With HSE06 on r2SCAN geometries, we obtain for an O atom (bonded to 2 In and 1 Ga; 3.26 Å from the defect) at an O vacancy holding one H (charge +1; as H on metal; the missing O was bonded to 2 In and 2 Zn; nearest metals Zn at 1.7 Å, Zn at 2.0 Å, In at 2.1 Å, In at 3.0 Å and In at 3.5 Å) in a-InGaZnO4 (cooling rate 270 K/ps) (remark: such values missed their lab check; a learned potential made the glass) a quadrupole coupling C_Q of ¹⁷O of 5.02 MHz.
With HSE06 on r2SCAN geometries, we obtain for an O atom (bonded to 2 Ga and 1 Zn; 2.83 Å from the defect) at interstitial H (charge -1; as H on metal; nearest metals In at 1.8 Å, Zn at 2.2 Å, Zn at 2.9 Å, Zn at 2.9 Å and Ga at 3.1 Å) in amorphous phase of In-Ga-Zn-O with 1:3:2 cation stoichiometry (remark: such values missed their lab check; a learned potential made the glass; usually not the lowest form at this charge; includes a lasting rearrangement of the glass) a quadrupole coupling C_Q of ¹⁷O of 5.62 MHz.
With HSE06 on r2SCAN geometries, we obtain for an O atom (bonded to 1 In and 3 Zn; 3.73 Å from the defect) at interstitial H (charge -1; as H on metal; nearest metals In at 1.9 Å, In at 2.0 Å, Zn at 3.1 Å, Zn at 3.2 Å and In at 3.3 Å) in amorphous phase of In-Ga-Zn-O with 2:1:2 cation stoichiometry (remark: such values missed their lab check; a learned potential made the glass; the structure isn't a minimum in HSE06; usually not the lowest form at this charge) a quadrupole coupling C_Q of ¹⁷O of -3.28 MHz.
Calculations on an O atom (bonded to 1 In, 1 Ga and 1 Zn at 1.83 to 2.08 Å) in amorphous phase of In-Ga-Zn-O with 2:1:3 cation stoichiometry (undefected host, quenched structure no. 1) with r2SCAN with semicore states (remark: such values missed their lab check; a learned potential made the glass) yield a quadrupole coupling C_Q of ¹⁷O of 5.22 MHz.
Calculations on an O atom (bonded to 4 In; 2.84 Å from the defect) at an O vacancy (charge 0; the missing O was bonded to 2 In and 2 Zn; nearest metals Zn at 1.6 Å, In at 1.9 Å, In at 2.2 Å, Zn at 2.4 Å and In at 3.5 Å) in amorphous phase of In-Ga-Zn-O with 2:1:1 cation stoichiometry with LAK on r2SCAN geometries (remark: such values missed their lab check; a learned potential made the glass) yield a quadrupole coupling C_Q of ¹⁷O of 1.90 MHz.
With HSE06 on r2SCAN geometries, we obtain for an O atom (bonded to 1 Ga and 2 Zn at 1.80 to 1.95 Å) in amorphous phase of In-Ga-Zn-O with 1:1:2 cation stoichiometry (undefected host, quenched structure no. 4) (remark: such values missed their lab check; a learned potential made the glass) a quadrupole coupling C_Q of ¹⁷O of 5.15 MHz.
Calculations on an O atom (bonded to 3 Ga at 1.86 to 1.92 Å) in amorphous Ga2O3 (defect-free, quenched sample 4) with HSE06 on r2SCAN geometries (remark: such values missed their lab check; a learned potential made the glass) yield a quadrupole coupling C_Q of ¹⁷O of 6.40 MHz.
With HSE06 on r2SCAN geometries, we obtain for an O atom (bonded to 1 In and 3 Zn; 2.82 Å from the defect) at interstitial H (charge -1; as H on metal; nearest metals In at 2.1 Å, In at 2.2 Å, In at 2.2 Å, In at 2.9 Å and Zn at 2.9 Å) in amorphous phase of In-Ga-Zn-O with 5:1:6 cation stoichiometry (remark: such values missed their lab check; a learned potential made the glass; usually not the lowest form at this charge) a quadrupole coupling C_Q of ¹⁷O of -3.35 MHz.